Simulation summary

Within r2SCAN on r2SCAN+rVV10 geometries, a free-standing ZrO<sub>2</sub> slab (parent phase: tetragonal P42/nmc, orientation: (101), cation layers: 3) (3.6 x 3.6 x 5.2 Å reference cell for hkl, uncovered surfaces) (remark: not checked against measurements) is found to have a surface energy γ (mean of both faces) of 1.2 J/m^2, a relative energy ΔE referenced to monoclinic P21/c bulk of 660.3 meV per cation, a parent bulk phase energy with the monoclinic (P21/c) bulk set to zero of 79.8 meV per cation and a magnitude of the vacuum-level step across the film of 0.00 eV.